{"compound": "LiB (lithium monoboride)", "space_group": "P6₃/mmc", "method": "LDA+SOC", "N(E) within ~0.2 eV of EF [states/eV per atom]": 0.150, "average band velocity magnitude at EF [10⁵ m/s]": 5.795}
{"compound": "Mn₂Ni₅", "space_group": "Immm", "method": "DFT-PBE", "N(E) within ~0.2 eV of EF [states/eV per atom]": 1.031, "spin polarization near the Fermi level [%]": -45.89, "largest atomic spin magnetic moment [μ_B]": 3.299}
{"compound": "VNb₂CN₂", "space_group": "P3m1", "method": "DFT (LDA)", "N(E) within ~0.2 eV of EF [states/eV per atom]": 0.484}
{"compound": "Hf₂TiSe₆", "space_group": "P3̄m1", "method": "rev-vdW-DF2", "remark": "doubtful", "N(E) within ~0.2 eV of EF [states/eV per atom]": 0.138}
{"compound": "HfTaCSn", "space_group": "Pmm2", "method": "DFT-PBE", "N(E) within ~0.2 eV of EF [states/eV per atom]": 0.677, "average band velocity magnitude at EF [10⁵ m/s]": 3.150}
{"compound": "W₂MoGeSi₅", "space_group": "Fmm2", "method": "PW91", "remark": "doubtful", "N(E) within ~0.2 eV of EF [states/eV per atom]": 0.089}
{"compound": "Pb2BiTaO6", "space_group": "P4/mmm", "method": "DFT-PBE", "N(E) within ~0.2 eV of EF [states/eV per atom]": 0.178}
{"compound": "TiPtAl₂", "space_group": "Fm3̄m", "system": "at 4.5 GPa", "method": "DFT-r2SCAN", "N(E) within ~0.2 eV of EF [states/eV per atom]": 0.439, "average band velocity magnitude at EF [10⁵ m/s]": 4.297, "spin polarization near the Fermi level [%]": 82.26, "largest atomic spin magnetic moment [μ_B]": 1.501}